First-principles data

V2Ti2C3N(11-20) slab (R-3m), 4.4 Å slab
functional: GGA-PBEsol
surface energy per unit area: 3.58 J/m^2

Sn2Ti6O(0001) slab (P-3m1), 18.9 Å slab
functional: r²SCAN
surface energy per unit area: 1.95 J/m^2

CuAu5(10-10) slab (P-62m), 8.5 Å slab
functional: PET-OMat-S (machine-learned potential)
surface energy per unit area: 0.90 J/m^2

strontium orthovanadate(100) slab (C2), 13.1 Å slab
functional: r²SCAN
remark: doubtful: it includes the strain energy of another functional's geometry
surface energy per unit area: 0.78 J/m^2